DFT results

Crystal; Symmetry; Case; Functional; Result
orthorhombic FeTaAs; Pnma; neutral tantalum monovacancy (V_Ta), 24-atom supercell; DFT-PBEsol; density of states within about 0.4 eV of the Fermi level 0.730 states/eV per atom
hexagonal Mo2CrCN2; P-6m2; -; DFT-HSE06; density of states within about 0.4 eV of the Fermi level 0.466 states/eV per atom
hexagonal GaMo2TiC2; P63/mmc; gallium-site cadmium (Cd_Ga), site fraction 1/8; SG4; density of states within about 0.4 eV of the Fermi level 0.428 states/eV per atom
monoclinic Pd2Co2Ti3As4; Pm; neutral cobalt monovacancy (V_Co) (11-fold site), 33-atom supercell; DFT-r2SCAN; density of states within about 0.4 eV of the Fermi level 0.557 states/eV per atom
monoclinic Hf2STe3; Pm; tellurium-site phosphorus (P_Te) (site 2 of 3), site fraction 1/12; rVV10; density of states within about 0.4 eV of the Fermi level 0.237 states/eV per atom
tetragonal InAu2Pd; I-4m2; neutral gold monovacancy (V_Au) (site 2 of 2), 32-atom supercell; SCAN+rVV10; density of states within about 0.4 eV of the Fermi level 0.340 states/eV per atom
trigonal Sn8Cu5Au3; P-3m1; -; r2SCAN+D3(BJ); density of states within about 0.4 eV of the Fermi level 0.324 states/eV per atom
trigonal Co4Ru3Ge2Si2; P3m1; -; vdW-DF2; "density of states within about 0.4 eV of the Fermi level 1.038 states/eV per atom; spin polarisation near the Fermi level -13.56 %; largest spin moment on one atom 1.129 μB"
Mo3Ir; Pm-3n; Cu substituting for Ir, 1 in 8; DFT-PBEsol; density of states within about 0.4 eV of the Fermi level 1.008 states/eV per atom
orthorhombic Rh5Sr2Ge4; Fmmm; -; DFT-PBEsol; density of states within about 0.4 eV of the Fermi level 0.389 states/eV per atom
monoclinic BiRuAs; P21/c; -; DFT (LDA); density of states within about 0.4 eV of the Fermi level 0.653 states/eV per atom
CdO; Fm-3m; As substituting for O, 3.7% As; DFT-PBEsol; density of states within about 0.4 eV of the Fermi level 0.130 states/eV per atom
rhombohedral Cu3Pd3Pt; R-3; -; DFT-PBEsol; density of states within about 0.4 eV of the Fermi level 0.940 states/eV per atom
trigonal Al8CuAgW2; P312; tungsten-site tantalum (Ta_W) (next to 9 Al and 3 Cu), site fraction 1/6; DFT-r2SCAN; density of states within about 0.4 eV of the Fermi level 0.488 states/eV per atom
tetragonal PdNiSi2; P4mm; -; DFT-HSE06; "density of states within about 0.4 eV of the Fermi level 0.219 states/eV per atom; energy of mixing from NiSi and PdSi in the Pmmn structure 44.78 meV/atom"
monoclinic TaSnTiS6; Cm; neutral sulfur monovacancy (V_S) (next to 2 Sn and 1 Ti), 27-atom supercell; optB88-vdW; density of states within about 0.4 eV of the Fermi level 0.283 states/eV per atom